Simulation summary

compound, system, functional, work function [eV]
MoSi2, "thin film exposing the (100) face, thickness: approx. 8 Å", PBE, 4.77